Calculated properties

At the a mean-field microkinetic model on r²SCAN+rVV10//rev-vdW-DF2 (worse than guessing on published processes) level, Mo growth on Mo(110) by thermal ALD, half-cycle A: MoOF4, half-cycle B: NH3 (doses: 10 Pa for 2 s then 100 Pa for 10 s, with 5 s purges) (remark: this model missed its lab check; saturation is unsure, as dense layers rebuild the surface; no growth of Mo, with solid MoN favoured; that may be false, as this functional puts deposition too far uphill; not yet steady) shows a net growth per cycle of molybdenum at a deposition temperature of 400 °C of 0.00 atoms/nm².